AlClF2 adsorbed on the ZrAl3(110) surface, D0₂₃ structure, Al-terminated
functional: RPBE//rev-vdW-DF2
remark: the same calculation in rev-vdW-DF2 missed its lab check on binding energies
harmonic Gibbs free energy of adsorption at 10 Pa and 200 °C: -0.36 eV
harmonic Gibbs free energy of adsorption at 10 Pa and 300 °C: -0.10 eV
harmonic Gibbs free energy of adsorption at 10 Pa and 400 °C: 0.16 eV

adsorbed [Rh(acac)3] on the (100) surface of rhodium, acac: acetylacetonate
functional: r2SCAN+rVV10//rev-vdW-DF2
remark: the same calculation in rev-vdW-DF2 missed its lab check on binding energies
harmonic Gibbs free energy of adsorption at 10 Pa and 200 °C: -2.05 eV
harmonic Gibbs free energy of adsorption at 10 Pa and 300 °C: -1.68 eV
harmonic Gibbs free energy of adsorption at 10 Pa and 400 °C: -1.32 eV

CH2CO_ads on iridium (100)
functional: rev-vdW-DF2
remark: this method missed its lab check on binding energies
harmonic Gibbs free energy of adsorption at 10 Pa and 200 °C: -0.97 eV
harmonic Gibbs free energy of adsorption at 10 Pa and 300 °C: -0.68 eV
harmonic Gibbs free energy of adsorption at 10 Pa and 400 °C: -0.40 eV

Al(Me-amd)I2 adsorbed on Al/Cu-terminated θ-CuAl2(101), Me-amd: N,N'-dimethylacetamidinate
functional: r2SCAN+rVV10//rev-vdW-DF2
remark: the same calculation in rev-vdW-DF2 missed its lab check on binding energies
harmonic Gibbs free energy of adsorption at 10 Pa and 200 °C: -0.36 eV
harmonic Gibbs free energy of adsorption at 10 Pa and 300 °C: -0.04 eV
harmonic Gibbs free energy of adsorption at 10 Pa and 400 °C: 0.28 eV